{"formula": "perovskite CaTiO3 with 1 In for Ti and 1 Nb for Ti in 8 formula units", "case": "lowest arrangement found, stress-free, space group P1, pseudocubic axes a ≤ b ≤ c", "xc": "PBEsol on r2SCAN+rVV10 geometries", "remark": "not checked against measurements", "mean Born effective charge of Ca along a [e]": 2.40, "mean Born effective charge of Ca along b [e]": 2.44, "mean Born effective charge of Ca along c [e]": 2.49, "mean Born effective charge of Ti along a [e]": 6.54, "mean Born effective charge of Ti along b [e]": 6.38, "mean Born effective charge of Ti along c [e]": 6.38}